Simulation summary

* baddeleyite-type hafnium oxide, interstitial W, spin magnetic moments of 1 and 0 μB in charge states +5 and +4, respectively: HISS (remark: the spin is unsure; an unsure charge correction; such values missed their lab check) lattice relaxation energy in charge state +5, starting from the relaxed structure of charge state +4 0.90 eV, Huang–Rhys factor in charge state +5, starting from the geometry of charge state +4 20, energy of the effective phonon mode at charge +5, 1D configuration coordinate for the +5/+4 transition 37 meV, lattice relaxation energy in charge state +4, starting from the relaxed structure of charge state +5 0.91 eV, Huang–Rhys factor in charge state +4, starting from the geometry of charge state +5 20, energy of the effective phonon mode at charge +4, 1D configuration coordinate for the +5/+4 transition 38 meV
* ordered Hf$_{0.5}$Zr$_{0.5}$O$_2$ (Pc, No. 7), pair made of Sc on the Hf site and the O vacancy, polar orthorhombic phase, Hf and Zr in alternate (001) planes, charge +2, spin 1/2, on the O site with 2 Hf and 1 Zr at a mean 2.11 Å, about C1 symmetry, nucleus: O with 2 Zr at 2.17 to 2.27 Å and 1 Sc at 2.24 Å, with the most spin: DD-PBE0 on HSE06 geometries ¹⁷O A$_{iso}$ -43.5 MHz, ¹⁷O anisotropic hfi parameter (A∥ − a)/2 -118 MHz, ¹⁷O quadrupole coupling constant -13.2 MHz, net unpaired spin inside the atomic Voronoi polyhedron 0.782 electrons